At the r2SCAN level, V_Al near the SiO2/Al0.25Ga0.75N interface on the polar faces of Al0.25Ga0.75N (3.1 Å into the Al0.25Ga0.75N from interface 1, the metal face, (0001), of Al0.25Ga0.75N against SiO2, site bonded to 4 N) (remark: one site in one model; not converged with the cell's size; the same calculation in HSE06 missed its lab check) shows a transition level above valence band of Al0.25Ga0.75N (-1/-2) of 1.35 eV.
According to optB88-vdW//rev-vdW-DF2, cyclo[C(CH)CCCHCH] adsorbed on Al-terminated D0₂₃-ZrAl3(110) (remark: the same calculation in rev-vdW-DF2 missed its lab check) has a formation energy (against CH4(g) and H2(g)) of 6.95 eV.